Simulation summary

| Crystal | Functional | Remark | log10 of the forward rate constant in s⁻¹ at 200 °C | log10 of the forward rate constant in s⁻¹ at 300 °C | log10 of the forward rate constant in s⁻¹ at 400 °C | log10(k_−1/s⁻¹), reverse step, T = 300 °C |
|---|---|---|---|---|---|---|
| the reaction Ta(N(CH3)2)2(NH3)* → Ta(HN(CH3)2)(N(CH3)2)(NH2)* on N-terminated ε-TaN(10-11) | harmonic transition-state theory on r2SCAN+rVV10//rev-vdW-DF2 | the same calculation in rev-vdW-DF2 missed its lab check on barriers | 0.9 | 3.1 | 4.7 | 3.2 |